First-principles data

chlorine substituting for oxygen in amorphous InGaZnO4 with a low density of 5.53 g/cm³, on a threefold O site with Ga (1.81, 1.90 Å) and In (2.14 Å) neighbors in the defect-free host, Fermi energy at the conduction band edge, with respect to ½Cl2 and ½O2 by HSE06 (remark: a learned potential made the glass; not checked against measurements; one site in one model; the ion has left its site, so it's more like an interstitial near a neutral vacancy) => E_f (q = -1) 2.51 eV
amorphous In2O3, In atom (with a share of the trapped electrons; neighbours O at 2.11, 2.11, 2.17 and 2.22 Å; nearest metal In at 3.11 Å; 1.99 Å from the defect) at an O vacancy (charge 0; the missing O was bonded to 4 In; nearest metals In at 2.0 Å, In at 2.0 Å, In at 2.4 Å, In at 2.7 Å and In at 4.0 Å) by r2SCAN (remark: a learned potential made the glass; it may ionize in a larger cell) => change in atomic-sphere s occupancy Δns (same atom, with the defect minus without) 0.08
rutile GeO2, missing Ge atom (v_Ge), charge -2, spin 1, about Ci symmetry, nucleus: O with 2 Ge at 1.90 Å, with the most spin, mean of 2 alike by PBEsol on HSE06 geometries => a_iso(¹⁷O) -11.8 MHz, ¹⁷O axial hyperfine parameter b with A∥ = a + 2b -45.7 MHz, N↑ − N↓ in the atom's Voronoi cell 0.613 electrons
a-InGaZnO (In:Ga:Zn = 10:1:1), Ga atom (neighbours O at 1.83, 1.84, 1.85 and 1.88 Å; nearest metal In at 3.20 Å), sample 4, generated by quenching, no defect introduced by LAK ΔSCF on r2SCAN geometries (remark: not checked against measurements; a learned potential made the glass) => XPS chemical shift ΔEb of the Ga 2p level relative to its mean in the defect-free film 0.30 eV
TiAl3 (space group I4/mmm), freestanding 0.46-nm-diameter nanowire oriented along the [100] direction, D022 structure, 4 atoms per repeat, as Al3Ti, 300 K, current along the wire by RPBE on rescaled r2SCAN geometries (remark: not checked against measurements; functionals differ widely on its moments) => ballistic conductance Gb 1.66 G₀, G_ballistic/A 0.766 ×10¹⁵ S/m², ballistic G/A as a fraction of the bulk value 1.43, σ/σ_bulk in the constant relaxation time approximation with τ = τ_bulk 0.884, majority-spin ballistic conductance fraction G_maj/(G_maj + G_min) 34 %
reaction Mo(Cp)* + O* → Mo* + cyclo[CH(O)CHCHCHCH]* on Mo(321) by RPBE//rev-vdW-DF2 (remark: this method puts whole depositions too far uphill) => ΔE_rxn (species adsorbed separately) 1.40 eV
Nb4N3 (space group I4/mmm), Al incorporated on the Nb sublattice (Al_Nb), energetically preferred site among the inequivalent ones by RPBE on r2SCAN geometries (remark: not checked against measurements) => dissolution energy of Al with elemental bulk Al and Nb as reference states 0.83 eV
orthorhombic Pca2_1 ZrO2 with La and Si on 12.5% and 6.25% of the cation sites and compensating V_O on 3.12% of the O sites, fully relaxed Zr26La4Si2O62 supercell, one special quasi-random structure by LDA (remark: not checked against measurements; the polar phase is strongly distorted) => lattice constant a 5.290 Å, b 5.075 Å, unit-cell parameter c 5.108 Å
a-InGaZnO (In:Ga:Zn = 1:1:4), O atom (bonded to 1 Ga and 3 Zn; 2.84 Å from the defect) at interstitial H (charge -1; as a hydroxyl; nearest metals Zn at 2.2 Å, Zn at 2.7 Å, In at 2.7 Å, Zn at 2.7 Å and Zn at 2.8 Å) by HSE06 on r2SCAN geometries (remark: such values missed their lab check; a learned potential made the glass; it may ionize in a larger cell; metals trap two of the electrons, and in HSE06 such forms are almost never as stable as charge +1) => ¹⁷O quadrupolar coupling constant C_Q -3.38 MHz
amorphous Ga2O3, Ga atom (neighbours O at 1.87, 1.89, 1.92, 1.97 and 1.99 Å; nearest metal Ga at 2.90 Å; 4.7 Å from the defect) at an O vacancy (charge +1; the missing O was bonded to 3 Ga; nearest metals Ga at 1.7 Å, Ga at 2.1 Å, Ga at 2.4 Å, Ga at 3.2 Å and Ga at 3.4 Å) by HSE06 on r2SCAN geometries (remark: not checked against measurements; a learned potential made the glass; this method's Ga and In couplings were 30 to 70% too small in two measured radicals; the isotropic part lacks core polarization; this form is never the stable one in HSE06) => A_iso(⁶⁹Ga) 138 MHz, ⁶⁹Ga hyperfine tensor eigenvalue closest to zero 133 MHz, intermediate-magnitude principal component of the gallium-69 hyperfine interaction 134 MHz, ⁶⁹Ga HFC tensor principal value of greatest magnitude 146 MHz
an isolated pair of neutral Li and Re atoms, lowest electronic state found, head-on collision, by centre-of-mass energy by scalar-relativistic LDA (remark: not checked against measurements; lacks spin-orbit coupling, which matters here) => minimum internuclear distance at a collision energy of 1 eV 1.708 Å, minimum internuclear distance at a collision energy of 3 eV 1.522 Å, minimum internuclear distance at a collision energy of 10 eV 1.206 Å, minimum internuclear distance at a collision energy of 30 eV 0.977 Å, minimum internuclear distance at a collision energy of 100 eV 0.736 Å
gas-phase reaction [Cd(NEt2)2]2 → 2 Cd(NEt2)2 by a collision-limit estimate on ωB97M(2)//PBE0-D3(BJ) (remark: not checked against measurements) => log10 of an upper bound on the high-pressure rate constant in s⁻¹ at 200 °C 5.7, log10 of an upper bound on the high-pressure rate constant in s⁻¹ at 300 °C 8.4, log10 of an upper bound on the high-pressure rate constant in s⁻¹ at 400 °C 10.3